{"compound": "rhombohedral Lu₂GeI₂", "space_group": "R3̄m, rhombohedral", "method": "vdW-DF3-opt2", "energy of formation [eV per atom]": -1.16}
{"compound": "orthorhombic Pt₃Na₂Se₄", "space_group": "Fmmm, orthorhombic", "method": "r²SCAN+rVV10", "energy of formation [eV per atom]": -0.58}